First-principles data

Calculations on Rb2LiCeI6 (Fm-3m) with r²SCAN+U yield an average Bader volume of Rb of 36.0 Å^3, an average Bader volume of Li of 4.2 Å^3, an average Bader volume of Ce of 21.8 Å^3 and an average Bader volume of I of 57.1 Å^3. With r²SCAN+rVV10, we obtain for Rb2HgPdI6 (I4/mmm) an average Bader volume of Rb of 33.6 Å^3, an average Bader volume of Hg of 24.3 Å^3, an average Bader volume of Pd of 18.2 Å^3 and an average Bader volume of I of 48.3 Å^3. With r2SCAN, we obtain for tetragonal Y2Mn3FeGe4 (#115) an average Bader volume of Y of 15.9 Å^3, an average Bader volume of Mn of 13.9 Å^3, an average Bader volume of Fe of 14.4 Å^3 and an average Bader volume of Ge of 22.1 Å^3. Calculations on LuAM (Lu4Al2O9) with r2SCAN yield an average Bader volume of Lu of 12.0 Å^3, an average Bader volume of Al of 3.6 Å^3 and an average Bader volume of O of 15.2 Å^3. Calculations on triclinic Na3Li3Ti2F12 (#2) with r²SCAN+U yield an average Bader volume of Na of 8.2 Å^3, an average Bader volume of Li of 2.9 Å^3, an average Bader volume of Ti of 8.0 Å^3 and an average Bader volume of F of 15.7 Å^3. Calculations on monoclinic NaInGa2I4 (#10) with r²SCAN+rVV10 yield an average Bader volume of Na of 10.7 Å^3, an average Bader volume of In of 30.3 Å^3, an average Bader volume of Ga of 24.8 Å^3 and an average Bader volume of I of 49.0 Å^3. With r²SCAN+rVV10, we obtain for Tl3Ce2BiSe6 (C2/m) an average Bader volume of Tl of 31.3 Å^3, an average Bader volume of Ce of 21.5 Å^3, an average Bader volume of Bi of 24.1 Å^3 and an average Bader volume of Se of 34.2 Å^3. Calculations on hexagonal Gd5Pt3 (#193) with r2SCAN yield an average Bader volume of Gd of 20.2 Å^3 and an average Bader volume of Pt of 32.6 Å^3. Calculations on hexagonal SrZn6Ga4 (#187) with r2SCAN yield an average Bader volume of Sr of 19.1 Å^3, an average Bader volume of Zn of 16.4 Å^3 and an average Bader volume of Ga of 19.1 Å^3. With r2SCAN, we obtain for trigonal Y2Sc2C (#164) an average Bader volume of Y of 34.1 Å^3, an average Bader volume of Sc of 14.1 Å^3 and an average Bader volume of C of 20.3 Å^3. With r2SCAN, we obtain for monoclinic Na3BiMg2O6 (#12) an average Bader volume of Na of 7.8 Å^3, an average Bader volume of Bi of 12.5 Å^3, an average Bader volume of Mg of 4.7 Å^3 and an average Bader volume of O of 15.4 Å^3. With r²SCAN+rVV10, we obtain for rhombohedral NaZr2AsTe2 (#166) an average Bader volume of Na of 9.7 Å^3, an average Bader volume of Zr of 15.1 Å^3, an average Bader volume of As of 26.7 Å^3 and an average Bader volume of Te of 41.5 Å^3. Calculations on Er3Ni19B10 (C2/m) with r2SCAN yield an average Bader volume of Er of 13.5 Å^3, an average Bader volume of Ni of 10.7 Å^3 and an average Bader volume of B of 7.7 Å^3. With r²SCAN+rVV10, we obtain for half-Heusler CePdBi an average Bader volume of Ce of 22.2 Å^3, an average Bader volume of Pd of 23.0 Å^3 and an average Bader volume of Bi of 34.4 Å^3. With r2SCAN, we obtain for trigonal AcPdPtO6 (#163) an average Bader volume of Pd of 10.8 Å^3, an average Bader volume of Pt of 12.0 Å^3, an average Bader volume of Ac of 22.5 Å^3 and an average Bader volume of O of 13.7 Å^3. Calculations on hexagonal Ho3Co11B4 (#191) with r2SCAN yield an average Bader volume of Ho of 14.3 Å^3, an average Bader volume of Co of 12.1 Å^3 and an average Bader volume of B of 8.3 Å^3. Calculations on tetragonal Rh2FeAl (#123) with r2SCAN yield an average Bader volume of Rh of 18.9 Å^3, an average Bader volume of Fe of 10.2 Å^3 and an average Bader volume of Al of 5.2 Å^3. Calculations on monoclinic C18H14N4S3 (#15) with r²SCAN+rVV10 yield an average Bader volume of C of 9.4 Å^3, an average Bader volume of H of 6.6 Å^3, an average Bader volume of N of 15.2 Å^3 and an average Bader volume of S of 25.2 Å^3. With r2SCAN, we obtain for tetragonal RaCaGe (#129) an average Bader volume of Ra of 38.5 Å^3, an average Bader volume of Ca of 16.3 Å^3 and an average Bader volume of Ge of 52.3 Å^3. With r²SCAN+rVV10, we obtain for Ca4YSe5 (I4/mmm) an average Bader volume of Ca of 13.6 Å^3, an average Bader volume of Y of 16.5 Å^3 and an average Bader volume of Se of 36.1 Å^3. With r2SCAN, we obtain for tetragonal CrNi9Ge2 (#123) an average Bader volume of Cr of 9.6 Å^3, an average Bader volume of Ni of 10.8 Å^3 and an average Bader volume of Ge of 12.4 Å^3. With r2SCAN, we obtain for tetragonal PrCu2Si2 (#139) an average Bader volume of Pr of 19.3 Å^3, an average Bader volume of Cu of 14.2 Å^3 and an average Bader volume of Si of 17.7 Å^3. Calculations on tetragonal Ca2Ni4Ga3Si (#115) with r2SCAN yield an average Bader volume of Ca of 13.0 Å^3, an average Bader volume of Ni of 16.5 Å^3, an average Bader volume of Ga of 17.0 Å^3 and an average Bader volume of Si of 17.2 Å^3. Calculations on hexagonal Hf3GeN2 (#194) with r2SCAN yield an average Bader volume of Hf of 12.7 Å^3, an average Bader volume of Ge of 21.6 Å^3 and an average Bader volume of N of 11.9 Å^3. Calculations on monoclinic KYP2O7 (#14) with r2SCAN yield an average Bader volume of K of 21.6 Å^3, an average Bader volume of Y of 12.6 Å^3, an average Bader volume of P of 2.8 Å^3 and an average Bader volume of O of 17.7 Å^3. Calculations on HfZrCu6 (R-3) with r2SCAN yield an average Bader volume of Hf of 14.1 Å^3, an average Bader volume of Zr of 13.9 Å^3 and an average Bader volume of Cu of 14.2 Å^3. Calculations on trigonal AmTc2O8 (#164) with r²SCAN+rVV10 yield an average Bader volume of Am of 19.2 Å^3, an average Bader volume of Tc of 10.9 Å^3 and an average Bader volume of O of 16.0 Å^3. Calculations on ScCuGe (P-62m) with r2SCAN yield an average Bader volume of Sc of 11.2 Å^3, an average Bader volume of Cu of 15.0 Å^3 and an average Bader volume of Ge of 22.1 Å^3. With r2SCAN, we obtain for MgRh3 (I4/mmm) an average Bader volume of Mg of 4.9 Å^3 and an average Bader volume of Rh of 17.2 Å^3. With r2SCAN, we obtain for monoclinic AlB12C2 (#8) an average Bader volume of Al of 3.9 Å^3, an average Bader volume of B of 6.8 Å^3 and an average Bader volume of C of 14.4 Å^3. With r2SCAN, we obtain for orthorhombic Y3MgAgAu2Cd2 (#38) an average Bader volume of Y of 16.6 Å^3, an average Bader volume of Mg of 8.0 Å^3, an average Bader volume of Ag of 28.9 Å^3, an average Bader volume of Au of 33.9 Å^3 and an average Bader volume of Cd of 24.6 Å^3. Calculations on monoclinic Sr3Ce2UP6 (#12) with r²SCAN+rVV10 yield an average Bader volume of Sr of 19.4 Å^3, an average Bader volume of Ce of 20.5 Å^3, an average Bader volume of U of 20.4 Å^3 and an average Bader volume of P of 32.9 Å^3.